Within r²SCAN, the (10-10) surface of MgZn2-type ZrRu2 (8.9 Å film) (remark: doubtful: it includes the strain energy of another functional's geometry) is found to have a surface energy σ of 2.61 J/m².
The (110) surface of W3Mo2 [C2/m] (8.4 Å film) was studied in PBE+rVV10L, where its WF equals 4.34 eV.
The (100) surface of Si3GeSn2 [Imm2] (4.1 Å film, hydrogen-capped) was studied in r²SCAN, where its IP equals 4.91 eV.
Within PBE+D3(BJ), a free-standing 2D crystal of ZrSnSe2Te2 [Pm] (1 layer) (remark: doubtful) is found to have a WF of 5.34 eV.
The (001) surface of MgO (10.5 Å film) was studied in PBE+D3(BJ), where its surface energy σ equals 1.38 J/m². As measured, the (001) surface of MgO (Fm-3m) has a surface energy of 1.15 J/m² ((001) face, extrapolated to 0 K).
Within SevenNet-0+D3(BJ) (machine-learned potential), the (101) surface of Ca4SiGe [P4/mmm] (8.2 Å film) is found to have a surface energy σ of 0.59 J/m².
CsAuBr3 perovskite [I4/mmm] was studied in GGA-PBE, where its average volume per atom equals 37.2 Å3/atom.
ZnCdTe2 [P-4m2] was studied in GGA-PBEsol, where its average volume per atom equals 31.0 Å3/atom.
A sheet of As2Se2S was studied in revTPSS, where its IP equals 5.37 eV.
PAsO4 [Pnma] was studied in GLLB-SC, where its CBM effective mass equals 1.28 m₀.
A neutral V_Al center (site 2 of 2) in InGa2Al2N5 [Cm] (30-atom cell) was studied in HSE06@PBE, where its calculated maximum gap around the Fermi energy equals 0.979 eV, its calculated HOMO-LUMO energy gap ΔEHL equals 0.884 eV, its total spin moment ms of the cell equals 3 μB and its maximum local spin moment equals 0.258 μB.
Se substituting for Te in SnGeSTe [R3m] (1 in 7) was studied in PW91 (remark: doubtful: it includes the strain energy of another functional's geometry), where its substitution energy E_sub equals -0.31 eV.
Within MACE-MPA-0+D3(BJ) (machine-learned potential), a sheet of BiSb5Te9 [Cm] (2 layers) is found to have a cleavage energy of 0.50 J/m².
Ga4AlSb5 [R3m] was studied in GGA-PBEsol, where its calculated energy gap equals 0.00 eV. In the lab, Al0.2Ga0.8Sb (alloy, F-43m) shows a band gap of 0.94 eV (300 K, cast ingot, p-type 8.6e17 to 2.8e18 cm-3, optical).
Within HSE06@PBE, RbLiF2 [C2/c] is found to have a calculated energy gap of 8.65 eV.
The (110) surface of Ba3ZnP2S [P4/mmm] (13.2 Å film) was studied in GGA-PBEsol, where its IP equals 2.82 eV.
Within GGA-PBEsol, MgAu2PbSn2 [R3m] is found to have a stiffness matrix element C33 of 81.86 GPa and a stiffness matrix element C44 of 21.93 GPa.
CsRbFCl [P4mm] was studied in GGA-PBE, where its a-axis lattice constant equals 4.460 angstrom and its lattice parameter c equals 7.162 angstrom.
A neutral V_S center (site 2 of 4) in SnGe3S4 [Pm] (32-atom cell, from the pure elements) was studied in rev-vdW-DF2, where its formation energy E_f equals 2.49 eV.
Within r2SCAN+rVV10, NiFeSb [R3m] is found to have a maximum local spin moment of 3.297 μB.
Within GGA-PBEsol, the (100) surface of WGe2 [I4/mmm] (8.4 Å film) is found to have an electronic density of states near the Fermi level (within about 0.2 eV) of 0.528 states/eV per atom.
A free-standing 2D crystal of ZrSnS4 [P2/m] (1 layer) was studied in HSE, where its EA equals 6.06 eV.
Within GGA-PBE, the (11-20) surface of Pb2SSe [R-3m] (4.3 Å film) is found to have an IP of 4.82 eV.
Co3NiSi8 [Pm-3m] was studied in GGA-PBEsol, where its a-axis lattice constant equals 5.322 angstrom.